Calculated properties

At the ωB97M-V//r2SCAN+rVV10 level, the reaction Ni(OCH3)2* → Ni vacancy + Ni(OCH3)2(g) at a top Ni atom (originally bonded to 5 F) on NiF2 surface with (110) orientation (simulation cell with a 1.20 nm² cross-section parallel to the surface) (remark: not checked against measurements) shows a ΔE_des of the etch product of 5.92 eV.
At the PBE0-D3(BJ)/SMD//B3LYP-D4 level, the aqueous cleavage of the Si-O bond of Si(OH)3-OSi(CH3)3 (a cluster model of a silylated oxide or low-k film) by OH⁻ (3 further explicit waters, etchant at 1 mol/L, associative path) (remark: this method missed its lab check) shows a maximum Gibbs energy rise from the reactants or any minimum to a later transition state at 25 °C of 59.0 kJ/mol and a base-10 logarithm of the per-bond Eyring rate in s⁻¹ at 25 °C and an etchant concentration of 1 mol L⁻¹ of 2.5.
At the r2SCAN level, an O atom (of a hydroxyl; neighbours Ga at 2.10 Å (which has 6 O), In at 2.29 Å (6 O), Zn at 2.32 Å (5 O); H at 0.989 Å; 0.99 Å from the defect) at interstitial H (charge +1; as a hydroxyl; nearest metals Ga at 2.5 Å, Zn at 2.6 Å, Zn at 2.8 Å, In at 2.9 Å and In at 2.9 Å) in amorphous oxide with a metal composition of In:Ga:Zn = 2:3:1 (remark: such values missed their lab check; a learned potential made the glass) shows a C_Q (e²qQ/h) of ¹⁷O of -5.02 MHz and a η (EFG) of 0.35.
According to r2SCAN+rVV10, Sr-Ta co-doped m-HfO2 (P21/c), 6.25 cat% Sr and 12.5 cat% Ta (relaxed lattice parameters and positions (zero stress), one Hf26Ta4Sr2O64 SQS, no configurational averaging) has a monoclinic angle β of 99.0 degrees and a V per cation of 34.54 Å³.
At the HSE06 on r2SCAN geometries level, an O atom (bonded to 1 In and 3 Zn; 2.79 Å from the defect) at interstitial H (charge +1; as a hydroxyl; nearest metals Zn at 2.3 Å, Zn at 2.4 Å, Zn at 2.5 Å, Zn at 2.5 Å and Zn at 2.8 Å) in a-In-Zn-O (cation ratio In:Zn = 1:5) (remark: such values missed their lab check; a learned potential made the glass) shows a C_Q (e²qQ/h) of ¹⁷O of -1.87 MHz.
According to r2SCAN on HSE06 geometries, In_P in InP (charge +2, spin 1, about C3v symmetry, nucleus: P with 4 In at 2.54 to 2.55 Å, 8.39 Å from the atom with the most spin, mean of 6 alike) (remark: the ground state is unsure; the isotropic part lacks core polarization) has a ³¹P isotropic hyperfine interaction a_iso of 11.6 MHz and a dipolar ³¹P hyperfine coupling T (A∥ = A_iso + 2T) of 2.66 MHz.
According to optB88-vdW on rev-vdW-DF2 geometries, an ordered monolayer of the alcohol C10H5F17O (R-OH → RO* + ½ H2, R = 1H,1H,2H,2H-perfluorodecyl) on bare Co(0001) substrate (molecules packed at 3.17 per nm², 1 to a cell) (remark: not checked against measurements; uncertain by about 0.2 μB) has a change in spin moment of the ferromagnetic slab upon adsorption of 0.0 μB per molecule.
At the HSE06 ΔSCF on r2SCAN+rVV10 geometries level, an O atom (in Cl2OS; bonded to S, and to Si of the surface) of reacted SOCl2 (turned into CH3Cl2OS (with CH3 from the slab, on Si)) on α-cristobalite SiO2(101) surface with 2.4 OSi(CH3)3 and 2.4 OH groups per nm² (areal coverage of 0.61 per square nanometer) (remark: not checked against measurements; one of several forms of this termination; other products may be lower) shows an O 1s BE shift (reference: O attached to S in SOCl2 vapor) of -2.53 eV.
At the LAK on r2SCAN geometries level, an In atom (bonded to 6 O at 2.09 to 2.49 Å) in amorphous In-Ga-Zn oxide (In:Ga:Zn = 3:1:1) (defect-free, quenched sample 5) (remark: such values missed their lab check, which had only other elements; a learned potential made the glass) shows a ¹¹⁵In NMR quadrupolar coupling parameter C_Q of 241 MHz.
At the r2SCAN+rVV10//rev-vdW-DF2 level, the CH3N(C)CH2CH(CH3)O* + O* → CH3N(C)CH2C(CH3)O* + OH* step on the (111) surface of Ni (remark: not checked against measurements) shows a ΔE_r (each adsorbed species calculated separately) of 0.49 eV.
At the r2SCAN+rVV10 level, (0001)-oriented wurtzite Al0.86B0.14N between shorted (111)-oriented copper electrodes (8 cation planes thick, zigzag-chain ordering of the rarer cation, fcc Cu adapted to the film's in-plane lattice, abrupt single-domain, at the interface that P is pointing toward) (remark: not checked against measurements; the electrode is strained by up to 6.1%) shows a vertical distance between the outermost film cations and the electrode's surface plane of 2.34 Å, a buckling Δz of the first electrode plane of 0.13 Å, a Bader charge per unit area of the electrode half nearer the interface of -4.67 e/nm², a ⟨q_Bader⟩ of the film's outermost N atoms of -2.37 e and a maximum N–cation rumpling at the film's termination (positive for N outward) of -0.51 Å.
According to LDA on r2SCAN+rVV10 geometries, a vacuum-separated ZrO2 (010) slab containing 6 cation planes and constructed from the nonpolar orthorhombic structure (space group Pbcn) (orientation given for a 5.0 × 5.6 × 5.2 Å bulk cell, each surface carrying 1 adsorbed H2O per 26 Å²) (remark: not checked against measurements; the Pbcn crystal isn't quite a minimum; it may have no barrier to the lower form; sensitive to the arrangement of H; only metastable) has an abs(E_vac(top face) − E_vac(bottom face)) of 0.01 eV.
At the PBEsol level, the band of the bend of OH bonded to two Hf (the 4th highest in wavenumber of 4 such; one mode per cell) at the reacting site before the step O-H* + O-MoO2Cl* → (O)2MoO2* + HCl (earlier: MoO2Cl2 binds at O-H and loses Cl as HCl) on hydroxyl-terminated monoclinic HfO2(-111) with 2.3 terminal and 2.3 bridged OH per nm² (cell covering 1.3 square nanometres) (remark: such values missed their lab check in r2SCAN+rVV10; other bonds also changed, which the equation doesn't show; less sure, as it couples to atoms that were held) shows an ω_harm of 619 cm⁻¹.
At the optB86b-vdW level, ZrSSe on PtSe2 with the Se plane at the interface (Se-Zr-S upward), AbC AbC stacking (stacking order: bottom → top, anions: uppercase, in-plane lattices: strained to match) (remark: not checked against measurements; sensitive to the choice of valence shells) shows an interlayer distance between facing atomic planes of 2.866 Å.
At the HSE06 level, O vacancy with added H near the amorphous ZrO2/amorphous Al2O3 interface (depth in a-Al2O3 = 0.1 Å, relative to interface 1) (remark: one site in one model; the passivant doesn't stay bonded at the defect) shows a total spin magnetisation in charge state +3 of 0.00 μB, a shortest bond length of the H atom, to O, charge state +3 of 0.966 Å and an intrinsic atomic orbital (IAO) partial charge of H in charge state +3 of 0.38 e.
At the CCSD(T)//ωB97X-D3(BJ) level, gaseous NiCl2(NCMe) (name: (acetonitrile)dichloronickel) (remark: not checked against measurements) shows a vertical ionization energy of 9.92 eV, an adiabatic ionization energy of 9.59 eV, a vertical electron affinity EA_v of 1.98 eV and a VDE (anion optimizes to a loose complex of fragments) of 3.66 eV.
At the HSE06 on r2SCAN geometries level, an extra In atom in densified amorphous SiO2 (charge 0, mean over cells' lowest sites) (remark: not checked against measurements; the glass is a bond-switching model) shows a solution energy referenced to the isolated In atom of 0.48 eV.
At the CCSD(T)//ωB97X-D3(BJ) level, the gas-phase dissociation YEt2(OH) → YEt(OH) + C2H5 (remark: not checked against measurements) shows a BDE(0 K) of 2.73 eV.
According to LAK on r2SCAN geometries, a Ga atom (neighbours O at 1.84, 1.86 and 1.95 Å; H at 1.56 Å; nearest metal Zn at 2.81 Å; 1.56 Å from the defect) at an O vacancy holding two H (charge 0; as two H on metals; the missing O was bonded to 1 In, 1 Ga and 1 Zn; nearest metals Ga at 1.7 Å, Zn at 2.1 Å, In at 2.3 Å, Ga at 3.3 Å and Ga at 3.7 Å) in amorphous oxide with a metal composition of In:Ga:Zn = 1:4:1 (remark: such values missed their lab check; a learned potential made the glass; the sign means little, as η is near 1) has a NQCC C_Q for Ga-71 of -21.5 MHz and a η (EFG) of 0.91.
At the PBEsol on r2SCAN geometries level, Ni_W in W (space group Pm-3n) (energetically preferred site among the inequivalent ones) (remark: not checked against measurements) shows a dissolution energy of Ni, referenced to bulk Ni of 0.47 eV.
At the RPBE ΔSCF on r2SCAN+rVV10 geometries level, a W atom (in Cl4W; bonded to 4 Cl, and to 4 Al of the surface) of the adsorbed product of the step WCl5 → WCl4* + Cl* on adsorbate-free Al(111) (areal coverage of 0.91 per square nanometer) (remark: its lab check passed, but had no case like this; its calibration, in a metal, may not carry over; the product may have lower forms; about the mean of a spin-split line; less sure for a transition metal in a compound) shows a W 4f7/2 binding energy (referenced to the Fermi level, calibrated to one measured line) of 31.56 eV.
According to harmonic transition-state theory on rev-vdW-DF2, SiBrI3* → SiBrI2* + I* on the Si/Ti-terminated C54-TiSi2(131) surface (lattice parameters a < b < c) (remark: this method missed its lab check on barriers; it probably has a faster way to split; an earlier saddle may be higher; a reactant or product has no intact minimum; further bonds break past the saddle) has a log10 of the reverse rate constant in s⁻¹ at 300 °C, per site at unit coverages of 3.3.
According to LDA, strontium and tantalum co-doped ZrO2, antipolar orthorhombic phase (Pbca), at 6.25% and 12.5% of cation sites, respectively (relaxed lattice parameters and positions (zero stress), one Zr26Ta4Sr2O64 SQS, no configurational averaging) (remark: not checked against measurements) has a calculated band-gap energy (counting any defect levels) of 3.0 eV.
At the transition-state theory on r2SCAN+rVV10 level, the etch step CH3F(g) → CH3 (on 1 O) + F (on 2 Sr), with the surface's Ti-O parted (CH3F breaking its C-F bond) on bare (001) face of tetragonal-phase SrTiO3, terminated by a SrO plane (simulation cell with a 1.21 nm² cross-section parallel to the surface) (remark: not checked against measurements) shows a log10 of the reaction rate per free site (s⁻¹) from the gas at 1 Torr and 25 °C of -21.9, a log10 of the reaction rate per free site (s⁻¹) from the gas at 1 Torr and 250 °C of -11.5, a log10 of the reaction rate per free site (s⁻¹) from the gas at 1 Torr and 600 °C of -5.7, a log10 of the rate constant (s⁻¹) from the adsorbed state at 25 °C of -18.5, a log10 of the rate constant (s⁻¹) from the adsorbed state at 250 °C of -5.4 and a log10 of the rate constant (s⁻¹) from the adsorbed state at 600 °C of 1.7.